Simulation summary

## Ta2Si (space group I4/mcm), Ta vacancy
r²SCAN + dilute-defect thermodynamics results
remark: this method missed its lab check on diffusion in compounds
apparent defect formation energy at 300 °C, stoichiometric composition: 2.74 eV
apparent defect formation energy at 300 °C, 0.2 at.% excess Si: 1.83 eV
apparent defect formation energy at 300 °C, 0.2 at.% excess Ta: 3.95 eV

## O2 adsorbed on Ru(0001) precovered with 1.3 dmpd per nm², 1.59 nm² cell, dmpd: 2,4-dimethylpentadienyl
rev-vdW-DF2 results
remark: an adsorbed state may be short-lived; only a state on top of the layer, and a chemisorbed one may have been missed
O–O bond distance in the adsorbate: 1.25 Å